[r²SCAN] CuSeO4 (C2221): effective mass of electrons along the crystallographic c axis = 5.1 m_0, electron effective mass along [010] = 14 m_0, me* along a = 14 m_0
[r²SCAN] BaY2O4 (Cmcm): mean atoms-in-molecules (AIM) basin volume for Ba = 22.4 Å³, mean atoms-in-molecules (AIM) basin volume for Y = 12.8 Å³, mean atoms-in-molecules (AIM) basin volume for O = 15.7 Å³
[r2SCAN+rVV10] PaFrTe3 (Pm-3m): mean energy of the filled tellurium 5p states measured from the valence band edge = -2.13 eV
[r²SCAN] Pd2Ba4O (I4/mmm): hyperbolic bandwidth = 0.03 eV, absorptive part ε2 of the interband dielectric function averaged from 800 to 2500 nm = 14